According to r²SCAN+SOC, holes in lanthanum hydride oxide (P4/nmm) has a Seebeck coefficient at 900 K (doping 1e+21 per cm³) of 109 μV/K.
At the r²SCAN+rVV10 level, Cu2HgSiTe2Se2 (C2) shows a field gradient Vzz (Hg) of 11.7 ×10²¹ V/m² and a field gradient's asymmetry (Hg) of 0.30.
At the r²SCAN+rVV10 level, Ba2AuHfSe5 (barium gold hafnium selenide) (Cmc2_1) shows a field gradient Vzz (Au) of -26.0 ×10²¹ V/m², a field gradient's asymmetry (Au) of 0.78, a quadrupole coupling size (Au) of 343 MHz, a highest NQR line (Au) of 188 MHz and a field gradient's asymmetry (Hf) of 0.38.
According to revTPSS, half-Heusler CoZrSb has a calculated band gap of 1.05 eV.
According to r2SCAN, Hg2(HF2)F4 (C2/m) has a field gradient Vzz (Hg) of 13.4 ×10²¹ V/m², a field gradient's asymmetry (Hg) of 0.96, a quadrupole coupling size (Hg) of 125 MHz and a highest NQR line (Hg) of 71.5 MHz.
At the r2SCAN level, the 189Os Mössbauer spectrum of Hf-Ti-Os compound HfTi4Os (C2/m) shows a quadrupole coupling (Os) of -5.69 mm/s, a field gradient Vzz (Os) of -7.99 ×10²¹ V/m² and a field gradient's asymmetry (Os) of 0.44.
At the r2SCAN level, Pd2Ag3Au (Cmmm) shows a quadrupole coupling size (Au) of 119 MHz and a highest NQR line (Au) of 59.4 MHz.
At the r2SCAN level, a-Zr0.65N0.35 (remark: a learned potential made the glass) shows a Young's modulus of 134.139 GPa.
At the r²SCAN+SOC level, electrons in cadmium monosulfide (P6_3mc) shows a Seebeck coefficient at 300 K (doping 1e+20 per cm³) of -26 μV/K.
At the r2SCAN level, AlCu2BS4 (I-4) (remark: signs depend on the cell's orientation) shows a Pockels coefficient (r51) of 0.51 pm/V, a Pockels coefficient (r13) of 0.48 pm/V, a Pockels coefficient (r41) of -0.22 pm/V and a Pockels coefficient (r63) of 0.21 pm/V.
At the r²SCAN with HSE06 band edges level, Ba on Li's site in LiBa2ReN4 (P21/m) (in the growth that favours it most) (remark: further charges may be stable) shows a formation energy with Fermi level in mid gap of 0.34 eV.
According to r2SCAN, the Ca-Ir-Cu compound Ca2Ir2Cu (Immm) has a quadrupole coupling size (Ir) of 209 MHz and a highest NQR line (Ir) of 106 MHz.
At the r²SCAN with HSE06 band edges level, a Nb atom occupying a Te lattice site in β-tellurium(VI) oxide (in equilibrium with the phases into which the crystal would decompose) shows a formation energy with Fermi level at valence band top (charge 0) of 1.83 eV and a formation energy with Fermi level at valence band top (charge -1) of 3.04 eV.
At the GW (G0W0 from HSE06) level, SnHgCu2Te3Se (Cm) shows a calculated band gap of 0.43 eV.
At the r²SCAN+rVV10 with HSE06 band edges level, the orthorhombic Ca2Si (001)/tetragonal HfO2 (001) interface shows a valence offset (film less substrate) of 5.11 eV and a conduction offset (film less substrate) of -0.52 eV.
At the r²SCAN+SOC level, MnAuSe2 (Ibam) shows an orbital moments (spins along c, Mn) of 0.010 μB.